Calculated properties

| Compound | Space group | experiment | Functional | Remark | Result |
|---|---|---|---|---|---|
| Ta2ZrTiN4 | Cmmm, #65 | - | PET-MAD-S 1.6 (machine-learned potential) | - | arithmetic mean of the Voigt and Reuss shear moduli 108.9 GPa; VRH-averaged elastic modulus E 285.6 GPa; Voigt-Reuss-Hill Poisson ratio ν_VRH 0.312; speed of sound (longitudinal, polycrystalline) 6.063 km/s; polycrystalline transverse sound velocity 3.172 km/s; Debye characteristic temperature from elastic data 479.6 K |
| Zr3SiO | Cmcm | - | MACE-MPA-0 (machine-learned potential) | - | arithmetic mean of the Voigt and Reuss shear moduli 82.81 GPa; VRH-averaged elastic modulus E 210.4 GPa; Voigt-Reuss-Hill Poisson ratio ν_VRH 0.270; speed of sound (longitudinal, polycrystalline) 6.447 km/s; polycrystalline transverse sound velocity 3.618 km/s; Debye characteristic temperature from elastic data 469.1 K |
| PtZn2Ge | P63/mmc | - | PET-OMat-S (machine-learned potential) | - | arithmetic mean of the Voigt and Reuss shear moduli 20.72 GPa; VRH-averaged elastic modulus E 58.44 GPa; second-order elastic constant C11 153.7 GPa; second-order elastic constant C12 133.8 GPa; second-order elastic constant C13 55.78 GPa; second-order elastic constant C33 183.8 GPa |
| Li2HgSnSSe3 | Cm | - | PET-OMAD-S (machine-learned potential) | - | arithmetic mean of the Voigt and Reuss shear moduli 12.65 GPa; VRH-averaged elastic modulus E 33.80 GPa; Voigt-Reuss-Hill Poisson ratio ν_VRH 0.336; speed of sound (longitudinal, polycrystalline) 3.187 km/s; polycrystalline transverse sound velocity 1.583 km/s; Debye characteristic temperature from elastic data 181.4 K |
| Al2S2Se | C2/m, #12 | - | PET-MAD-S 1.6+D3(BJ) (machine-learned potential) | - | arithmetic mean of the Voigt and Reuss shear moduli 22.15 GPa; VRH-averaged elastic modulus E 55.31 GPa; Voigt-Reuss-Hill Poisson ratio ν_VRH 0.248 |
| MgCdZnTeSe2 | Pm, #6 | - | PET-OMat-S (machine-learned potential) | - | arithmetic mean of the Voigt and Reuss shear moduli 16.96 GPa; VRH-averaged elastic modulus E 44.98 GPa; highest Γ-point phonon frequency of the simulation cell 291.5 cm^-1; formation energy referenced to the R3m phases of MgCdZnTe3 and MgCdZnSe3 9.343 meV/atom; Voigt-Reuss-Hill Poisson ratio ν_VRH 0.326; speed of sound (longitudinal, polycrystalline) 3.750 km/s |
| La3YS4 | Cmmm, #65 | - | PET-OMAD-S (machine-learned potential) | - | arithmetic mean of the Voigt and Reuss shear moduli 24.44 GPa; VRH-averaged elastic modulus E 66.41 GPa; Voigt-Reuss-Hill Poisson ratio ν_VRH 0.359; speed of sound (longitudinal, polycrystalline) 4.436 km/s; polycrystalline transverse sound velocity 2.083 km/s; Debye characteristic temperature from elastic data 244.2 K |
| ZrPtSi | Pnma, #62 | - | PBEsol | - | arithmetic mean of the Voigt and Reuss shear moduli 110.6 GPa; VRH-averaged elastic modulus E 280.1 GPa; Voigt-Reuss-Hill Poisson ratio ν_VRH 0.267; speed of sound (longitudinal, polycrystalline) 5.665 km/s; polycrystalline transverse sound velocity 3.195 km/s; Debye characteristic temperature from elastic data 419.4 K |
| Ca2MgNSb | P4/mmm, #123 | - | optPBE-vdW | - | arithmetic mean of the Voigt and Reuss shear moduli 51.98 GPa; VRH-averaged elastic modulus E 122.5 GPa; second-order elastic constant C11 128.7 GPa; second-order elastic constant C12 17.11 GPa; second-order elastic constant C13 38.06 GPa; second-order elastic constant C33 129.2 GPa |
| NiPd3Si8 | Pm-3m, #221 | - | PET-OMAD-S (machine-learned potential) | - | arithmetic mean of the Voigt and Reuss shear moduli 15.41 GPa; VRH-averaged elastic modulus E 44.52 GPa; highest Γ-point phonon frequency of the simulation cell 350.7 cm^-1; formation energy referenced to the Fm-3m phases of NiSi2 and PdSi2 5.885 meV/atom; Voigt-Reuss-Hill Poisson ratio ν_VRH 0.445; speed of sound (longitudinal, polycrystalline) 5.306 km/s |
| Sn2GeSTe2 | P3m1, #156 | - | PBEsol | - | arithmetic mean of the Voigt and Reuss shear moduli 26.15 GPa; VRH-averaged elastic modulus E 65.31 GPa; second-order elastic constant C11 88.16 GPa; second-order elastic constant C12 25.23 GPa; second-order elastic constant C13 29.71 GPa |
| CsLiCdO2 | P3m1, #156 | - | MACE-MPA-0 (machine-learned potential) | - | arithmetic mean of the Voigt and Reuss shear moduli 24.86 GPa; VRH-averaged elastic modulus E 64.34 GPa; second-order elastic constant C11 77.70 GPa; second-order elastic constant C12 28.82 GPa; second-order elastic constant C13 38.21 GPa; second-order elastic constant C33 113.8 GPa |
| Ga3BN2P2 | P-4m2, #115 | - | PET-OMAD-S (machine-learned potential) | - | arithmetic mean of the Voigt and Reuss shear moduli 77.46 GPa; VRH-averaged elastic modulus E 196.1 GPa; second-order elastic constant C11 232.8 GPa; second-order elastic constant C12 72.46 GPa; second-order elastic constant C13 106.6 GPa; second-order elastic constant C33 220.7 GPa |
| CsK2Tl3I6 | Cm, #8 | - | PBEsol | - | arithmetic mean of the Voigt and Reuss shear moduli 5.33 GPa; VRH-averaged elastic modulus E 14.16 GPa; highest Γ-point phonon frequency of the simulation cell 102.5 cm^-1; formation energy referenced to the R3m phases of KTlI2 and CsTlI2 3.018 meV/atom; Voigt-Reuss-Hill Poisson ratio ν_VRH 0.329; speed of sound (longitudinal, polycrystalline) 2.048 km/s |
| In2SiGeO7 | Imma, #74 | - | MACE-MPA-0 (machine-learned potential) | - | arithmetic mean of the Voigt and Reuss shear moduli 79.61 GPa; VRH-averaged elastic modulus E 211.1 GPa; highest Γ-point phonon frequency of the simulation cell 811.6 cm^-1; Voigt-Reuss-Hill Poisson ratio ν_VRH 0.326; speed of sound (longitudinal, polycrystalline) 6.929 km/s; polycrystalline transverse sound velocity 3.520 km/s |
| Cd3ZnSTe3 | Amm2, #38 | - | Stillinger-Weber (force field) | - | arithmetic mean of the Voigt and Reuss shear moduli 22.19 GPa; VRH-averaged elastic modulus E 58.03 GPa; Voigt-Reuss-Hill Poisson ratio ν_VRH 0.307; speed of sound (longitudinal, polycrystalline) 3.751 km/s; polycrystalline transverse sound velocity 1.978 km/s; Debye characteristic temperature from elastic data 212.1 K |
| W3TaN4 | Pm, #6 | - | PET-MAD-S 1.6 (machine-learned potential) | - | arithmetic mean of the Voigt and Reuss shear moduli 87.87 GPa; VRH-averaged elastic modulus E 238.9 GPa; Voigt-Reuss-Hill Poisson ratio ν_VRH 0.359; speed of sound (longitudinal, polycrystalline) 5.444 km/s; polycrystalline transverse sound velocity 2.550 km/s; Debye characteristic temperature from elastic data 372.1 K |
| Pb3CdSe2Te2 | R3m | - | PET-MAD-S 1.6 (machine-learned potential) | - | arithmetic mean of the Voigt and Reuss shear moduli 16.54 GPa; VRH-averaged elastic modulus E 44.08 GPa; second-order elastic constant C11 63.65 GPa; second-order elastic constant C12 36.26 GPa; second-order elastic constant C13 34.03 GPa; second-order elastic constant C33 59.53 GPa |
| Be3ZnS3Te | R3m, #160 | - | PET-MAD-S 1.6 (machine-learned potential) | - | arithmetic mean of the Voigt and Reuss shear moduli 48.90 GPa; VRH-averaged elastic modulus E 121.3 GPa; second-order elastic constant C11 154.4 GPa; second-order elastic constant C12 47.76 GPa; second-order elastic constant C13 34.25 GPa; second-order elastic constant C33 159.2 GPa |
| Zn2SiO4 | Pbam, #55 | Zn2SiO4 (willemite, R-3): Debye temperature 815 K (298 K, calorimetric, effective value from heat capacity at room temperature) | rigid-ion Morse (force field) | - | arithmetic mean of the Voigt and Reuss shear moduli 92.56 GPa; VRH-averaged elastic modulus E 240.8 GPa; Voigt-Reuss-Hill Poisson ratio ν_VRH 0.301; speed of sound (longitudinal, polycrystalline) 7.509 km/s; polycrystalline transverse sound velocity 4.007 km/s; Debye characteristic temperature from elastic data 636.7 K |
| Ag2In2Te3Se | C2, #5 | - | SevenNet-0 (machine-learned potential) | - | arithmetic mean of the Voigt and Reuss shear moduli 8.84 GPa; VRH-averaged elastic modulus E 24.47 GPa; highest Γ-point phonon frequency of the simulation cell 169.9 cm^-1; formation energy referenced to the I-42d phases of AgInTe2 and AgInSe2 4.150 meV/atom; Voigt-Reuss-Hill Poisson ratio ν_VRH 0.384; speed of sound (longitudinal, polycrystalline) 2.895 km/s |
| Ba4Zr3PbO12 | Im-3m, #229 | - | PBEsol | - | arithmetic mean of the Voigt and Reuss shear moduli 88.56 GPa; VRH-averaged elastic modulus E 222.6 GPa; second-order elastic constant C11 294.3 GPa; second-order elastic constant C12 81.93 GPa; second-order elastic constant C44 78.44 GPa |
| NbRhSn half-Heusler | - | - | r2SCAN | - | arithmetic mean of the Voigt and Reuss shear moduli 70.48 GPa; VRH-averaged elastic modulus E 185.8 GPa; second-order elastic constant C11 258.8 GPa; second-order elastic constant C12 126.0 GPa; second-order elastic constant C44 73.38 GPa |
| Hf2CrN | P63/mmc | - | MACE-MPA-0 (machine-learned potential) | not the ground state | arithmetic mean of the Voigt and Reuss shear moduli 56.08 GPa; VRH-averaged elastic modulus E 146.8 GPa; second-order elastic constant C11 271.6 GPa; second-order elastic constant C12 120.9 GPa; second-order elastic constant C13 61.30 GPa; second-order elastic constant C33 174.1 GPa |
| Ba2Cu2HfSe4S | Cm, #8 | - | MACE-MPA-0 (machine-learned potential) | - | arithmetic mean of the Voigt and Reuss shear moduli 21.95 GPa; VRH-averaged elastic modulus E 56.61 GPa; highest Γ-point phonon frequency of the simulation cell 268.4 cm^-1; formation energy referenced to the C2/m phases of Ba2Cu2HfS5 and Ba2Cu2HfSe5 4.540 meV/atom; Voigt-Reuss-Hill Poisson ratio ν_VRH 0.290; speed of sound (longitudinal, polycrystalline) 3.490 km/s |
| Ba2HgGe | Fm-3m | - | PET-OMAD-S (machine-learned potential) | - | arithmetic mean of the Voigt and Reuss shear moduli 18.44 GPa; VRH-averaged elastic modulus E 46.12 GPa; second-order elastic constant C11 55.08 GPa; second-order elastic constant C12 18.71 GPa; second-order elastic constant C44 18.60 GPa; Voigt-Reuss-Hill Poisson ratio ν_VRH 0.251 |
| MgTiIr2 | Fm-3m, #225 | - | PET-OMAD-S (machine-learned potential) | - | arithmetic mean of the Voigt and Reuss shear moduli 106.4 GPa; VRH-averaged elastic modulus E 271.8 GPa; second-order elastic constant C11 315.3 GPa; second-order elastic constant C12 147.1 GPa; second-order elastic constant C44 124.6 GPa; Voigt-Reuss-Hill Poisson ratio ν_VRH 0.277 |
| Ba2Nb2O7 | C2/m, #12 | - | BEEF-vdW | - | arithmetic mean of the Voigt and Reuss shear moduli 16.44 GPa; VRH-averaged elastic modulus E 44.20 GPa; Voigt-Reuss-Hill Poisson ratio ν_VRH 0.344; speed of sound (longitudinal, polycrystalline) 4.113 km/s; polycrystalline transverse sound velocity 2.006 km/s |
| GaAl2P3 | C2221, #20 | - | r2SCAN | - | arithmetic mean of the Voigt and Reuss shear moduli 53.93 GPa; VRH-averaged elastic modulus E 134.9 GPa; Voigt-Reuss-Hill Poisson ratio ν_VRH 0.251; Vickers hardness (empirical model) 8.143 GPa; speed of sound (longitudinal, polycrystalline) 7.430 km/s |
| In4Bi3Sb | P-43m, #215 | - | PET-OMAD-S (machine-learned potential) | - | arithmetic mean of the Voigt and Reuss shear moduli 16.56 GPa; VRH-averaged elastic modulus E 43.43 GPa; highest Γ-point phonon frequency of the simulation cell 160.4 cm^-1; formation energy referenced to the F-43m phases of InSb and InBi 3.291 meV/atom; Voigt-Reuss-Hill Poisson ratio ν_VRH 0.311; speed of sound (longitudinal, polycrystalline) 2.988 km/s |
| ordered Mg0.75Hg0.25S | P-43m, #215 | - | PET-OMAD-S (machine-learned potential) | - | arithmetic mean of the Voigt and Reuss shear moduli 16.51 GPa; VRH-averaged elastic modulus E 45.17 GPa; second-order elastic constant C11 69.32 GPa; second-order elastic constant C12 50.69 GPa; second-order elastic constant C44 24.23 GPa; Voigt-Reuss-Hill Poisson ratio ν_VRH 0.368 |
| LiHgSeI | R3m | - | PET-OMat-S (machine-learned potential) | - | arithmetic mean of the Voigt and Reuss shear moduli 8.76 GPa; VRH-averaged elastic modulus E 23.48 GPa; second-order elastic constant C11 47.63 GPa; second-order elastic constant C12 24.01 GPa; second-order elastic constant C13 13.05 GPa; second-order elastic constant C33 32.95 GPa |